Computed values

Rb2Pd3Se4 (space group Fddd), +2% uniaxial strain along [010] | DFT-PBEsol | longest distance from Rb to its first shell of neighbours 4.227 Å | mean transverse strain -0.657 %
RbOH (space group Cmcm), -2% biaxial strain in the (001) plane | DFT-PBE | longest distance from Rb to its first shell of neighbours 3.228 Å | strain normal to the (001) plane 0.995 %
Cs3KRb2Cl3Br3 (space group Cmm2), biaxial ε_∥ = +2.4%, (010) plane | DFT-PBE | longest distance from Rb to its first shell of neighbours 4.439 Å | strain normal to the (010) plane -1.989 %
Rb2S3 (space group Cmc21), -1% biaxial strain in the (100) plane | DFT-PBE | longest distance from Rb to its first shell of neighbours 3.804 Å | strain normal to the (100) plane 0.706 %
ordered Rb0.5Na0.5HO (space group Pm), uniaxially strained by -1% along [001] | DFT-PBEsol | longest distance from Rb to its first shell of neighbours 3.409 Å | mean transverse strain 0.099 %
ordered Cs0.5Rb1.5Se3 (space group Cm), biaxial ε_∥ = -4.5%, (001) plane | DFT-PBEsol | longest distance from Rb to its first shell of neighbours 4.187 Å | strain normal to the (001) plane 5.311 %
RbGeBrI2 (space group Cm), uniaxially strained by +3.6% along [001] | DFT-PBEsol | longest distance from Rb to its first shell of neighbours 4.164 Å | mean transverse strain -0.251 %
Rb6ClBr5 (space group C2/m), biaxial ε_∥ = -1%, (100) plane | DFT-r2SCAN | longest distance from Rb to its first shell of neighbours 4.163 Å | strain normal to the (100) plane 0.638 %
Rb2MoO4 (space group C2/m), +0.75% uniaxial strain along [100] | DFT-PBEsol | longest distance from Rb to its first shell of neighbours 3.268 Å | mean transverse strain -0.229 %
ordered Rb0.5K0.5CuO2 (space group Amm2), biaxial ε_∥ = -1.6%, (001) plane | DFT-PBEsol | longest distance from Rb to its first shell of neighbours 2.849 Å | strain normal to the (001) plane 1.243 %